At the r2SCAN level, S substitutional for Si at the C11b WSi2 (211) twin boundary (one solute atom per 0.85 nm²) (remark: not checked against measurements) shows a segregation energy at the most stable site, relative to a substitutional site in bulk WSi2 (negative = favorable segregation) of -1.31 eV.